Computed values

Task: estimate the DFT (PBEsol) result for Nb2VCr in P4/mmm (remark: without LO-TO splitting).
Answer: highest Γ-point phonon frequency 270 cm-1